DFT results

## YGaAl₄N₆ (space group Cm), cell parameters taken from ScGaAl₄N₆
DFT (PBEsol) results
theoretical band gap Eg: 2.94 eV

## rock-salt barium sulfide (space group Fm3̄m), -1% axial strain in the [001] direction
GW (G0W0 from PBE) results
theoretical band gap Eg: 3.36 eV
experimental value: unstrained BaS (rock salt, Fm-3m): band gap 3.8 eV